DFT results

According to PET-OMAD-S (machine-learned potential), ordered Ba₀.₅Sr₀.₅TiO₃ in R3m (remark: doubtful: the cell and its end members may not have kept one structure) has an E_mix (ref. BaTiO₃ and SrTiO₃, both R3m) of 7.564 meV per atom.